First-principles data

Within DD-r2SCAN, a selenium substitutional on oxygen (Se(O)) in monoclinic Ga2O3 (O site type: 3 × Ga at mean 1.91 Å, spin polarization 0 μB at q = +2 and 1 μB at q = +1) (remark: a lower electronic state was found; one charge is never the lowest (negative U); one vibration describes it poorly; such values missed their lab check) is found to have a Huang–Rhys factor for lattice relaxation after the charge-state change +1 → +2, evaluated in charge state +2 of 45, an effective phonon energy at charge +2, +2/+1 configuration coordinate of 54 meV, a Huang–Rhys factor for lattice relaxation after the charge-state change +2 → +1, evaluated in charge state +1 of 69 and an effective phonon energy at charge +1, +2/+1 configuration coordinate of 33 meV.

Within r2SCAN+rVV10, single layer SnSiS2 of SnS type (upper: Si and S, lower: Sn and S) (polar initial guess, then relaxed) (remark: not checked against measurements; another form is lower than the polar one) is found to have a Γ-point valence band edge referenced to the upper vacuum level of -5.833 eV and a CB edge position (Y point) vs. top vacuum level of -4.651 eV.

Within r2SCAN meta-GGA, InP (space group P63mc) (wurtzite structure, in shear on (0001) along [2-1-10], other stresses relaxed) is found to have a normal strain εn across the shear plane at γ = 21% of 0.0 %, a normal strain εn across the shear plane at γ = 24.5% of -0.2 %, a normal strain εn across the shear plane at γ = 28% of -0.3 %, a normal strain εn across the shear plane at γ = 31.5% of -0.6 %, a normal strain εn across the shear plane at γ = 33.2% of -0.7 % and a normal strain εn across the shear plane at γ = 35% of -0.9 %.

Within r2SCAN+rVV10, the reaction Si-O + NH3 → Si-NH2 + H-O of one molecule with one Si-O bond in borosilicate glass with four B to 15 Si (modelled as Si30B8O72) (at one 1.61 Å bond picked as typical, with the attacked Si bonded to 4 O, and the leaving O to 2 Si at an angle of 148° to the bond) (remark: not checked against measurements; the glass is a bond-switching model) is found to have a pre-reactive complex energy relative to the separated reactants (free molecule and empty glass) of -0.44 eV.

A surface O atom (bonded to 2 Al, and to V of the adsorbate; accepting an H bond from O; 0.1 Å above the adsorbate-free surface's top heavy atom) beside the adsorbed product of the step O-H* + VO(OiPr)3 → O-VO(OiPr)2* + iPrOH on hydroxylated α-Al2O3(0001) slab carrying 15.3 bridging OH groups per square nanometer of surface (θ = 0.73 nm⁻²) was studied in HSE06 ΔSCF on r2SCAN+rVV10 geometries (remark: its lab check passed, but had no case like this; the product may have lower forms), where its O 1s core ionization energy (relative to the vacuum level of the surface with no adsorbate, calibrated using one experimental peak) equals 534.80 eV and its O 1s binding energy shift relative to the substrate peak equals 0.64 eV.

Within DFT (PBEsol), N diffusion along the Σ19 (116)[1-10] symmetric tilt grain boundary in bcc Mo (remark: the same calculation in r2SCAN missed its lab check) is found to have a ΔE_seg (reference: most stable solute site in bulk Mo, negative = segregation favored) of -2.11 eV.

Within HSE06 ΔSCF on r2SCAN+rVV10 geometries, a surface Hf atom (bonded to 6 O, and to N of the adsorbate; 1.5 Å below the adsorbate-free surface's top heavy atom; one of 2 alike) beside intact adsorbed Sn(NMe2)4 on hydroxylated m-HfO2(-111) with terminal and bridging OH coverages of 2.3 and 2.3 nm⁻² (θ = 0.76 nm⁻²) (remark: its lab check passed, but had no case like this; at best metastable, as a reacted form is lower; less sure for a transition metal in a compound) is found to have a Hf 4f7/2 binding energy shift relative to the substrate peak of -0.01 eV.

Within HSE06 hybrid DFT, monoclinic (P21/c) Hf0.5Zr0.5O2 with Zn on 6.25% of the cation sites and W on 6.25% of the cation sites (stress-free, one quasi-random Hf14Zr14Zn2W2O64 cell) (remark: not checked against measurements) is found to have an average ion-clamped dielectric constant ε∞ of 4.48.

gaseous PEt3 (name: triethylphosphine) was studied in G0W0@ωB97X-D3(BJ)//ωB97X-D3(BJ) (remark: not checked against measurements), where its ionization energy of occupied level 10, counted from the highest, degenerate levels grouped equals 20.2 eV, its ionization energy of occupied level 11, counted from the highest, degenerate levels grouped equals 21.4 eV, its ionization energy of occupied level 12, counted from the highest, degenerate levels grouped equals 24.1 eV and its ionization energy of occupied level 13, counted from the highest, degenerate levels grouped equals 24.8 eV.

Within DFT-LDA, monoclinic P21/c Hf0.5Zr0.5O2 co-doped with Si (6.25%) and Ce (6.25%) on the cation sublattice (fully relaxed, single Hf14Zr14Si2Ce2O64 SQS) is found to have an εr^S (static, mean) of 18.9, a smallest principal value of εr^S (static) of 16.7, a median principal value of the static relative permittivity tensor, constant strain of 18.8 and a maximum principal static dielectric constant, strain-clamped of 21.2.

Within optB88-vdW//rev-vdW-DF2, dissociation of adsorbed SiH2Cl2 into SiHCl2* and H* on Si-terminated WSi2(112) (tetragonal phase) bearing 9.6 CO per nm² (supercell area of 1.24 nm²) (remark: the same calculation in rev-vdW-DF2 missed its lab check on clean surfaces' barriers; the surface itself rearranges; the layer rearranges into a lower form than its reference; the layer has a lower arrangement that the search missed; counts from the reactant's rearranged layer; the top may be too high, as its layer is in a higher form than the reactant's; the search may have missed a lower arrangement of the layer; may include a further rebuilding of the surface; the layer is metastable; only an estimate, as no saddle converged) is found to have an activation energy (Ea) relative to the adsorbed reactant state of 2.06 eV.

Within r2SCAN meta-GGA, an O atom (bonded to 3 Ga; 3.57 Å from the defect) at an O vacancy holding one H (charge -1; as H on metal; the missing O was bonded to 1 Ga and 3 Zn; nearest metals Ga at 1.6 Å, Zn at 1.8 Å, Zn at 2.1 Å, Zn at 2.7 Å and Ga at 3.2 Å) in amorphous Ga-Zn oxide (Ga:Zn = 1:5) (remark: not checked against measurements; a learned potential made the glass; metals trap two of the electrons, and in HSE06 such forms are almost never as stable as charge +1; without the cell's charged background, about 0.2 eV higher per unit of positive charge; with the core hole its sign may differ) is found to have an initial-state contribution to the O 1s binding energy shift from the average over O atoms in the defect-free film of -0.10 eV and an initial-state chemical shift of the O 1s XPS binding energy from the same atom's defect-free value of -0.38 eV.